Computed values

Crystal & Case & Method & Remark & Result \\
\hline
non-crystalline In–Ga–Zn oxide with [In]:[Ga]:[Zn] = 3:2:1 & Ga atom (bonded to 4 O; 3.93 Å from the defect) at interstitial H (charge +1; as a hydroxyl; nearest metals Ga at 2.3 Å, Zn at 2.5 Å, Ga at 2.7 Å, In at 2.7 Å and Ga at 3.0 Å) & r2SCAN & such values missed their lab check; a learned potential made the glass & NQCC C_Q for Ga-71 -18.0 MHz; electric field gradient asymmetry parameter 0.19 \\
non-crystalline In–Ga–Zn oxide with [In]:[Ga]:[Zn] = 1:2:1 & Ga atom (bonded to 4 O; 3.89 Å from the defect) at an O vacancy (charge +2; the missing O was bonded to 1 In, 1 Ga and 2 Zn; nearest metals Ga at 2.5 Å, In at 2.6 Å, Zn at 2.6 Å, Zn at 3.4 Å and Ga at 3.5 Å) & r2SCAN & such values missed their lab check; a learned potential made the glass & NQCC C_Q for Ga-71 -18.1 MHz; electric field gradient asymmetry parameter 0.85 \\
non-crystalline Ga-Zn oxide of metal composition Ga:Zn = 5:1 & Ga atom (bonded to 5 O; to 6 O without the defect; 3.43 Å from the defect) at interstitial H (charge +1; as a hydroxyl; nearest metals Ga at 2.3 Å, Ga at 2.4 Å, Ga at 2.7 Å, Ga at 2.9 Å and Ga at 3.0 Å) & LAK on r²SCAN geometries & such values missed their lab check; a learned potential made the glass & NQCC C_Q for Ga-71 17.4 MHz \\
amorphous In-Ga oxide (In:Ga = 1:2) & Ga atom (bonded to 4 O; 3.80 Å from the defect) at an O vacancy holding one H (charge +1; as H on metal; the missing O was bonded to 1 In and 2 Ga; nearest metals Ga at 1.7 Å, In at 2.0 Å, Ga at 2.6 Å, Ga at 3.3 Å and In at 3.4 Å) & LAK on r²SCAN geometries & such values missed their lab check; a learned potential made the glass & NQCC C_Q for Ga-71 9.5 MHz \\
non-crystalline In–Ga–Zn oxide with [In]:[Ga]:[Zn] = 2:1:3 & Ga atom (bonded to 5 O at 1.89 to 2.03 Å), melt-quench model no. 4, without defects & HSE06 on r²SCAN geometries & such values missed their lab check; a learned potential made the glass & NQCC C_Q for Ga-71 22.2 MHz \\
InGaZnO4 (amorphous) & Ga atom (bonded to 4 O; 2.88 Å from the defect) at an O vacancy with one H 2.7 Å away (charge -1; as H on metal; the missing O was bonded to 1 In and 2 Zn; the metals nearest to the vacant site are Zn at 1.2 Å, Zn at 1.8 Å, In at 2.3 Å, Ga at 2.9 Å and Ga at 2.9 Å) & HSE06 on r²SCAN geometries & such values missed their lab check; a learned potential made the glass; metals trap two of the electrons, and in HSE06 such forms are almost never as stable as charge +1 & NQCC C_Q for Ga-71 18.7 MHz \\
amorphous Ga-Zn oxide (Ga:Zn = 1:1) & Ga atom (bonded to 4 O; 3.28 Å from the defect) at an O vacancy (charge 0; the missing O was bonded to 1 Ga and 2 Zn; nearest metals Ga at 1.5 Å, Zn at 1.8 Å, Zn at 2.1 Å, Ga at 2.8 Å and Ga at 3.3 Å) & HSE06 on r²SCAN geometries & such values missed their lab check; a learned potential made the glass; the sign means little, as η is near 1 & NQCC C_Q for Ga-71 -11.9 MHz \\
amorphous In-Ga oxide (In:Ga = 1:5) & Ga atom (bonded to 4 O; 2.83 Å from the defect) at interstitial H (charge +1; as a hydroxyl; nearest metals Ga at 2.4 Å, Ga at 2.5 Å, Ga at 2.6 Å, Ga at 2.8 Å and Ga at 3.1 Å) & HSE06 on r²SCAN geometries & such values missed their lab check; a learned potential made the glass; includes a lasting rearrangement of the glass & NQCC C_Q for Ga-71 17.4 MHz \\
non-crystalline Ga-Zn oxide of metal composition Ga:Zn = 1:2 & Ga atom (bonded to 4 O; 3.98 Å from the defect) at interstitial H (charge -1; as a hydroxyl; nearest metals Ga at 2.5 Å, Zn at 2.6 Å, Ga at 2.7 Å, Zn at 2.7 Å and Zn at 2.7 Å) & r2SCAN & such values missed their lab check; a learned potential made the glass; metals trap two of the electrons, and in HSE06 such forms are almost never as stable as charge +1 & NQCC C_Q for Ga-71 -12.0 MHz; electric field gradient asymmetry parameter 0.62 \\
amorphous In-Ga-Zn oxide (In:Ga:Zn = 1:4:1) & Ga atom (bonded to 5 O at 1.85 to 1.98 Å), defect-free, quenched sample 3 & r2SCAN & such values missed their lab check; a learned potential made the glass & NQCC C_Q for Ga-71 18.2 MHz; electric field gradient asymmetry parameter 0.01 \\
non-crystalline In–Ga–Zn oxide with [In]:[Ga]:[Zn] = 1:3:6 & Ga atom (bonded to 4 O at 1.82 to 1.95 Å), melt-quench model no. 8, without defects & r2SCAN & such values missed their lab check; a learned potential made the glass & NQCC C_Q for Ga-71 19.8 MHz; electric field gradient asymmetry parameter 0.89 \\
Ga2O3 (amorphous) & Ga atom (bonded to 4 O; 3.34 Å from the defect) at an O vacancy (charge 0; the missing O was bonded to 3 Ga; nearest metals Ga at 1.4 Å, Ga at 1.8 Å, Ga at 2.2 Å, Ga at 2.8 Å and Ga at 3.0 Å) & LAK on r²SCAN geometries & such values missed their lab check; a learned potential made the glass; the sign means little, as η is near 1 & NQCC C_Q for Ga-71 17.4 MHz \\
non-crystalline Ga-Zn oxide of metal composition Ga:Zn = 2:1 & Ga atom (bonded to 4 O at 1.82 to 1.90 Å) (the higher in coupling of 2 such), melt-quench model no. 4, without defects & r2SCAN & such values missed their lab check; a learned potential made the glass & NQCC C_Q for Ga-71 -15.9 MHz; electric field gradient asymmetry parameter 0.11 \\
non-crystalline In–Ga–Zn oxide with [In]:[Ga]:[Zn] = 1:3:2 & Ga atom (bonded to 4 O; 2.31 Å from the defect) at interstitial H (charge -1; as a hydroxyl; nearest metals Ga at 2.3 Å, Zn at 2.5 Å, Zn at 3.0 Å, In at 3.2 Å and Zn at 3.4 Å) & LAK on r²SCAN geometries & such values missed their lab check; a learned potential made the glass; metals trap two of the electrons, and in HSE06 such forms are almost never as stable as charge +1 & NQCC C_Q for Ga-71 6.1 MHz \\
non-crystalline In–Ga–Zn oxide with [In]:[Ga]:[Zn] = 1:1:2 & Ga atom (with a share of the trapped electrons; neighbours O at 1.88, 1.89 and 1.90 Å; nearest metal In at 2.67 Å; 1.61 Å from the defect) at an O vacancy (charge 0; the missing O was bonded to 1 In, 1 Ga and 2 Zn; nearest metals Ga at 1.6 Å, In at 1.6 Å, Zn at 2.7 Å, Zn at 2.9 Å and Ga at 3.1 Å) & LAK on r²SCAN geometries & such values missed their lab check; a learned potential made the glass; the sign means little, as η is near 1 & NQCC C_Q for Ga-71 -15.2 MHz; electric field gradient asymmetry parameter 0.79 \\
non-crystalline In–Ga–Zn oxide with [In]:[Ga]:[Zn] = 2:3:1 & Ga atom (neighbours O at 1.91, 1.94, 1.95 and 2.01 Å; H at 1.65 Å; nearest metal In at 2.87 Å; 1.65 Å from the defect) at an O vacancy with one H 2.0 Å away (charge -1; as H on metal; the missing O was bonded to 1 In and 2 Ga; the metals nearest to the vacant site are In at 1.5 Å, Ga at 2.0 Å, Ga at 2.6 Å, Zn at 3.3 Å and Ga at 3.4 Å) & HSE06 on r²SCAN geometries & such values missed their lab check; a learned potential made the glass; it may ionize in a larger cell; metals trap two of the electrons, and in HSE06 such forms are almost never as stable as charge +1 & NQCC C_Q for Ga-71 -12.9 MHz; electric field gradient asymmetry parameter 0.87 \\
non-crystalline In-Ga oxide of metal composition In:Ga = 1:1 & Ga atom (bonded to 4 O at 1.81 to 1.88 Å), melt-quench model no. 6, without defects & r2SCAN & such values missed their lab check; a learned potential made the glass & NQCC C_Q for Ga-71 -14.1 MHz; electric field gradient asymmetry parameter 0.72 \\
non-crystalline In-Ga oxide of metal composition In:Ga = 2:1 & Ga atom (bonded to 5 O at 1.88 to 2.06 Å), melt-quench model no. 4, without defects & r2SCAN & such values missed their lab check; a learned potential made the glass & NQCC C_Q for Ga-71 -23.8 MHz; electric field gradient asymmetry parameter 0.42 \\
non-crystalline In–Ga–Zn oxide with [In]:[Ga]:[Zn] = 1:1:4 & Ga atom (bonded to 4 O; 3.86 Å from the defect) (the higher in coupling of 2 such) at an O vacancy with one H 3.0 Å away (charge -1; as H on metal; the missing O was bonded to 1 In and 2 Zn; the metals nearest to the vacant site are In at 1.5 Å, Zn at 1.7 Å, Zn at 2.6 Å, Ga at 3.1 Å and Zn at 3.1 Å) & LAK on r²SCAN geometries & such values missed their lab check; a learned potential made the glass; metals trap two of the electrons, and in HSE06 such forms are almost never as stable as charge +1 & NQCC C_Q for Ga-71 -14.8 MHz \\
non-crystalline Ga-Zn oxide of metal composition Ga:Zn = 1:5 & Ga atom (bonded to 4 O; 3.25 Å from the defect) at interstitial H (charge -1; as H on metal; nearest metals Zn at 1.6 Å, Zn at 1.7 Å, Zn at 2.8 Å, Zn at 3.1 Å and Zn at 3.2 Å) & LAK on r²SCAN geometries & such values missed their lab check; a learned potential made the glass; usually not the lowest form at this charge; includes a lasting rearrangement of the glass & NQCC C_Q for Ga-71 -13.5 MHz \\
non-crystalline In–Ga–Zn oxide with [In]:[Ga]:[Zn] = 3:1:1 & Ga atom (bonded to 5 O at 1.89 to 2.07 Å), melt-quench model no. 7, without defects & r2SCAN & such values missed their lab check; a learned potential made the glass & NQCC C_Q for Ga-71 -15.0 MHz; electric field gradient asymmetry parameter 0.75 \\
non-crystalline In–Ga–Zn oxide with [In]:[Ga]:[Zn] = 10:1:1 & Ga atom (bonded to 5 O; 3.20 Å from the defect) at an O vacancy (charge 0; the missing O was bonded to 2 Ga and 1 Zn; nearest metals Ga at 1.5 Å, Ga at 1.7 Å, Zn at 2.1 Å, Ga at 3.2 Å and In at 3.5 Å) & r2SCAN & such values missed their lab check; a learned potential made the glass; it may ionize in a larger cell & NQCC C_Q for Ga-71 22.7 MHz; electric field gradient asymmetry parameter 0.29 \\
non-crystalline In–Ga–Zn oxide with [In]:[Ga]:[Zn] = 2:1:2 & Ga atom (bonded to 4 O at 1.81 to 1.88 Å), melt-quench model no. 5, without defects & r2SCAN & such values missed their lab check; a learned potential made the glass & NQCC C_Q for Ga-71 -14.7 MHz; electric field gradient asymmetry parameter 0.78 \\